At the RPBE ΔSCF on r2SCAN+rVV10 geometries level, a Zr atom (bonded to 3 N, H and 2 C, and to W of the surface) of intact adsorbed ZrCp(NMe2)3 on bare W(110) (coverage 0.88 per nm²) (remark: its lab check passed, but had no case like this; partly dissociated, with a bond stretched by over 18%; its calibration, in a metal, may not carry over; less sure for a transition metal in a compound) shows a core-level Zr 3d5/2 binding energy (from the Fermi level, calibrated to one measured line) of 179.92 eV.
At the r2SCAN ΔSCF on r2SCAN+rVV10 geometries level, a surface Zr atom (bonded to 6 O, and to O of the adsorbate; 1.2 Å below the adsorbate-free surface's top heavy atom) beside intact adsorbed AlMe2(OiPr) on hydroxylated monoclinic ZrO2(-111), with 4.5 bridging OH per nm² (coverage 0.75 per nm²) (remark: its lab check passed, but had no case like this; its calibration, in a metal, may not carry over; a bond of the surface opens; less sure for a transition metal in a compound) shows a core-level Zr 3d5/2 binding energy (from the vacuum level of the adsorbate-free surface, calibrated to one measured line) of 186.30 eV.
At the r2SCAN ΔSCF on r2SCAN+rVV10 geometries level, a Zr atom (in C4H12N2Zr; bonded to 2 N, and to 3 O of the surface) of the adsorbed product of the step O-H* + O-Zr(NMe2)3* → (O)2Zr(NMe2)2* + HNMe2 (earlier: Zr(NMe2)4 binds at O-H and loses NMe2 as HNMe2) on non-crystalline InGaZnO4 carrying 6.9 OH per nm² of surface (adsorption density 0.86 nm⁻²) (remark: its lab check passed, but had no case like this; one small patch, and a learned potential made the glass; the surface is metastable, as it has a lower form; its calibration, in a metal, may not carry over; the product may have lower forms; less sure for a transition metal in a compound) shows a core-level Zr 3d5/2 binding energy (from the vacuum level of the adsorbate-free surface, calibrated to one measured line) of 185.33 eV.
According to r2SCAN ΔSCF on r2SCAN+rVV10 geometries, a Zr atom (in C11H24N3Zr; bonded to 3 N and 5 C, and to O of the surface) of reacted ZrCp(NMe2)3 (turned into C11H24N3Zr (with H from the slab, on O)) on (100) surface of Si0.5Ge0.5 with each dimer capped by OH at silicon and H at germanium, the groups alternating sides along the row (adsorption density 0.82 nm⁻²) (remark: its lab check passed, but had no case like this; one random arrangement of the alloy; its calibration, in a metal, may not carry over; other products may be lower; less sure, as electrons probably drifted into a level that the hole pulls down; less sure for a transition metal in a compound) has a core-level Zr 3d5/2 binding energy (from the vacuum level of the adsorbate-free surface, calibrated to one measured line) of 185.18 eV.
According to r2SCAN ΔSCF on r2SCAN+rVV10 geometries, a Zr atom (in C6H18N3Zr; bonded to 3 N, and to 3 N of the surface) of the adsorbed product of the step N-H* + Zr(NMe2)4 → N-Zr(NMe2)3* + HNMe2 on (111) face of TiN with NH filling all positions of the missing next nitrogen layer (adsorption density 1.08 nm⁻²) (remark: its lab check passed, but had no case like this; an idealized termination; its calibration, in a metal, may not carry over; the product may have lower forms; less sure for a transition metal in a compound) has a core-level Zr 3d5/2 binding energy (from the Fermi level, calibrated to one measured line) of 180.68 eV.
According to r2SCAN ΔSCF on r2SCAN+rVV10 geometries, a Zr atom (bonded to 4 N, and to 2 Ge of the surface) of intact adsorbed Zr(NMe2)4 on clean Ge(100)-p(2×2) with buckled dimers (adsorption density 0.78 nm⁻²) (remark: its lab check passed, but had no case like this; its calibration, in a metal, may not carry over; less sure, as electrons probably drifted into a level that the hole pulls down; less sure for a transition metal in a compound) has a core-level Zr 3d5/2 binding energy (from the vacuum level of the adsorbate-free surface, calibrated to one measured line) of 185.79 eV.